DFT results

At the r²SCAN+U level, Li3W4O4(PO4)5 (Cc) shows a computed E_g^dir of 2.76 eV and a computed electronic band gap E_g with SOC included of 2.67 eV.
According to r2SCAN, a (101) slab of Pd13B2 (P-1) has a WF of 4.75 eV.
At the r2SCAN level, a (10-11) slab of Cu4BiP10 (R3m) shows an E_surf of 0.56 J m-2.
According to r2SCAN, Pd6InBi (P4/mmm) has a density of 12.04 g/cc, an energy above the lowest-energy combination of other phases of -12 meV atom⁻¹, an E_coh of 4.04 eV atom⁻¹ and a DOS(E_F) of 0.16 per eV per atom.